VSbO4 in I41md by DFT (HSE06) => bandgap of the HSE06 calculation used as input to G0W0 1.72 eV
CoCl in No. 225, start: HSE06 by DFT (HSE06) => bandgap of the HSE06 calculation used as input to G0W0 2.51 eV
FeO in Immm, start: HSE06 by DFT (HSE06) => bandgap of the HSE06 calculation used as input to G0W0 2.02 eV